{"compound": "negatively charged NV defect in cubic SiC with germanium in the cap position, a strain of (+1%, +1%, 0%) and isotopic abundances of 0.7% carbon-13 and 1.8% silicon-29", "method": "VASP (PBE) and PyCCE", "expected number of nuclear memories per defect": 0.240, "Ramsey decay time [µs]": 4.15, "spin-echo coherence time [ms]": 2.66}
{"compound": "NV⁻ in diamond with side Si at (+1, +1, 0)% strain, 0.56% ¹³C and 10% ²⁹Si", "method": "r²SCAN hyperfine tensors", "expected number of nuclear memories per defect": 0.308}